Simulation summary

crystal	space group	theory	energy above this phase of the most stable alternative polymorph from a structure search [meV per atom]
Cs2Zn3Sn2	No. 166	a search for other structures (r²SCAN, from learned potentials' guesses)	-74
BaMn4F12	P4/mmm	a search for other structures (r²SCAN, from learned potentials' guesses)	0.0
Zr2Ir2SbAs	No. 115	a search for other structures (r²SCAN, from learned potentials' guesses)	-6